Calculations on Heusler Ru2MnGa in Fm-3m (double counting: fixed, kelvin: 600) with PBEsol+DMFT at 600 K with a fixed double counting yield a relative DMFT spectral weight of the magnetic ions at the poorer gap edge (taken as 0 for no gap or a gap set by a wide band) of 0.00 %.
Calculations on Hf4Nb2Mn7 in R-3m (double counting: fixed, bands: r2scan, kelvin: 600) with r²SCAN+DMFT at 600 K with a fixed double counting yield a relative DMFT spectral weight of the magnetic ions at the poorer gap edge (taken as 0 for no gap or a gap set by a wide band) of 0.00 %.
Calculations on 2H-niobium diselenide with r²SCAN+DMFT at 600 K with a fixed double counting yield a relative DMFT spectral weight of the magnetic ions at the poorer gap edge (taken as 0 for no gap or a gap set by a wide band) of 0.00 %.
With r²SCAN+DMFT at 600 K with J = 0.1 eV, we obtain for NiAl3O6 in P1 (j: 0.1, double counting: following, bands: r2scan, kelvin: 600) a relative DMFT spectral weight of the magnetic ions at the poorer gap edge (taken as 0 for no gap or a gap set by a wide band) of 52 %.
Calculations on NiPd5 in P-6m2 (double counting: fixed, bands: pbesol, kelvin: 600) with PBEsol+DMFT at 600 K with a fixed double counting yield a relative DMFT spectral weight of the magnetic ions at the poorer gap edge (taken as 0 for no gap or a gap set by a wide band) of 0.00 %.
Calculations on Pd7Se2 in P21/c with PBEsol+DMFT at 600 K with a fixed double counting yield a relative DMFT spectral weight of the magnetic ions at the poorer gap edge (taken as 0 for no gap or a gap set by a wide band) of 0.00 %.
With PBEsol+DMFT at 600 K with a fixed double counting, we obtain for D019 Fe3Sn in P63/mmc (double counting: fixed, bands: pbesol, kelvin: 600) a relative DMFT spectral weight of the magnetic ions at the poorer gap edge (taken as 0 for no gap or a gap set by a wide band) of 0.00 % and a DMFT lasting moment m averaged over the Fe sites of 1.87 μ_B.
Calculations on Pd8Si in I4/mmm with r²SCAN+DMFT at 600 K with a fixed double counting yield a relative DMFT spectral weight of the magnetic ions at the poorer gap edge (taken as 0 for no gap or a gap set by a wide band) of 0.00 %.
Calculations on cubic barium cobaltite (double counting: following, bands: pbesol, kelvin: 600) with PBEsol+DMFT at 600 K yield a relative DMFT spectral weight of the magnetic ions at the poorer gap edge (taken as 0 for no gap or a gap set by a wide band) of 0.00 %.
With PBEsol+DMFT at 600 K with a fixed double counting, we obtain for Fe2Pd3CuAl6 in Immm (double counting: fixed, bands: pbesol, kelvin: 600) a relative DMFT spectral weight of the magnetic ions at the poorer gap edge (taken as 0 for no gap or a gap set by a wide band) of 0.00 %.
With r²SCAN+DMFT at 600 K with a fixed double counting, we obtain for Ta2Mn3Ge in P63/mmc (double counting: fixed, bands: r2scan, kelvin: 600) a relative DMFT spectral weight of the magnetic ions at the poorer gap edge (taken as 0 for no gap or a gap set by a wide band) of 0.00 %.
Calculations on CrRu3 in P63/mmc with PBEsol+DMFT at 600 K with a fixed double counting yield a relative DMFT spectral weight of the magnetic ions at the poorer gap edge (taken as 0 for no gap or a gap set by a wide band) of 0.00 %.
With PBEsol+DMFT at 600 K with a fixed double counting, we obtain for InNb6Te3Se5 in P-6 a relative DMFT spectral weight of the magnetic ions at the poorer gap edge (taken as 0 for no gap or a gap set by a wide band) of 0.00 %.
Calculations on LiTi(CN2)2 in R-3m (double counting: fixed, bands: r2scan, kelvin: 600) with r²SCAN+DMFT at 600 K with a fixed double counting yield a relative DMFT spectral weight of the magnetic ions at the poorer gap edge (taken as 0 for no gap or a gap set by a wide band) of 0.00 %.
With PBEsol+DMFT at 600 K with a fixed double counting, we obtain for Ta2Co3Si in Cmcm a relative DMFT spectral weight of the magnetic ions at the poorer gap edge (taken as 0 for no gap or a gap set by a wide band) of 0.00 %.
With PBEsol+DMFT at 600 K with a fixed double counting, we obtain for Ti3CrCo4GeSi3 in Pm (double counting: fixed, bands: pbesol, kelvin: 600) a relative DMFT spectral weight of the magnetic ions at the poorer gap edge (taken as 0 for no gap or a gap set by a wide band) of 0.00 %.
With PBEsol+DMFT at 600 K with U = 4 eV and a fixed double counting, we obtain for NiPd6B in R-3 (u: 4.0, double counting: fixed, bands: pbesol, kelvin: 600) a relative DMFT spectral weight of the magnetic ions at the poorer gap edge (taken as 0 for no gap or a gap set by a wide band) of 0.00 %.
Calculations on NaCa3Mn4Te8 in R-3m (double counting: fixed, bands: r2scan, kelvin: 600) with r²SCAN+DMFT at 600 K with a fixed double counting yield a relative DMFT spectral weight of the magnetic ions at the poorer gap edge (taken as 0 for no gap or a gap set by a wide band) of 0.00 % and a DMFT lasting moment m averaged over the Mn sites of 4.47 μ_B.
Calculations on V11Mn8Al5 in C2/m (double counting: fixed, bands: r2scan, kelvin: 600) with r²SCAN+DMFT at 600 K with a fixed double counting yield a relative DMFT spectral weight of the magnetic ions at the poorer gap edge (taken as 0 for no gap or a gap set by a wide band) of 0.00 %.
With r²SCAN+DMFT at 600 K with a fixed double counting, we obtain for MnFe3B4 in Pm (double counting: fixed, bands: r2scan, kelvin: 600) a relative DMFT spectral weight of the magnetic ions at the poorer gap edge (taken as 0 for no gap or a gap set by a wide band) of 0.00 %.
Calculations on CoRhBi2 in P-3m1 (double counting: fixed, bands: r2scan, kelvin: 600) with r²SCAN+DMFT at 600 K with a fixed double counting yield a relative DMFT spectral weight of the magnetic ions at the poorer gap edge (taken as 0 for no gap or a gap set by a wide band) of 0.00 %.
Calculations on ScNi3B in Pm-3m (double counting: fixed, bands: r2scan, kelvin: 600) with r²SCAN+DMFT at 600 K with a fixed double counting yield a relative DMFT spectral weight of the magnetic ions at the poorer gap edge (taken as 0 for no gap or a gap set by a wide band) of 0.00 %.
Calculations on NaV6O15 in Cm (double counting: following, bands: pbesol, kelvin: 600) with PBEsol+DMFT at 600 K yield a relative DMFT spectral weight of the magnetic ions at the poorer gap edge (taken as 0 for no gap or a gap set by a wide band) of 0.00 % and a DMFT quasiparticle weight Z of 0.72.
Calculations on V2PdZn in P4/mmm (double counting: fixed, bands: pbesol, kelvin: 600) with PBEsol+DMFT at 600 K with a fixed double counting yield a relative DMFT spectral weight of the magnetic ions at the poorer gap edge (taken as 0 for no gap or a gap set by a wide band) of 0.00 %.
Calculations on ZrTiN2 in P4/mmm with PBEsol+DMFT at 600 K yield a relative DMFT spectral weight of the magnetic ions at the poorer gap edge (taken as 0 for no gap or a gap set by a wide band) of 0.00 %.
With r²SCAN+DMFT at 600 K with a fixed double counting, we obtain for MnCoP in Pnma (double counting: fixed, bands: r2scan, kelvin: 600) a relative DMFT spectral weight of the magnetic ions at the poorer gap edge (taken as 0 for no gap or a gap set by a wide band) of 0.00 %.
Calculations on La2RuZn4 in P4/nmm with PBEsol+DMFT at 600 K with a fixed double counting yield a relative DMFT spectral weight of the magnetic ions at the poorer gap edge (taken as 0 for no gap or a gap set by a wide band) of 0.00 %.
Calculations on Cu2Mg3O5 in C2/m with PBEsol+DMFT at 600 K yield a relative DMFT spectral weight of the magnetic ions at the poorer gap edge (taken as 0 for no gap or a gap set by a wide band) of 43 %.
With r²SCAN+DMFT at 600 K with a fixed double counting, we obtain for NiPd3Cu4 in Im-3m (double counting: fixed, bands: r2scan, kelvin: 600) a relative DMFT spectral weight of the magnetic ions at the poorer gap edge (taken as 0 for no gap or a gap set by a wide band) of 0.00 %.
With r²SCAN+DMFT at 600 K with a fixed double counting, we obtain for CoRh3Zn4 in Im-3m (double counting: fixed, bands: r2scan, kelvin: 600) a relative DMFT spectral weight of the magnetic ions at the poorer gap edge (taken as 0 for no gap or a gap set by a wide band) of 0.00 %.
With PBEsol+DMFT at 600 K, we obtain for NiTaN2 in C2/m a relative DMFT spectral weight of the magnetic ions at the poorer gap edge (taken as 0 for no gap or a gap set by a wide band) of 0.00 %.
With r²SCAN+DMFT at 600 K with U = 6.3 eV, J = 0.76 eV and a fixed double counting, we obtain for VCrAl in I4mm (u: 6.3, j: 0.76, double counting: fixed, bands: r2scan, kelvin: 600) a relative DMFT spectral weight of the magnetic ions at the poorer gap edge (taken as 0 for no gap or a gap set by a wide band) of 0.00 %.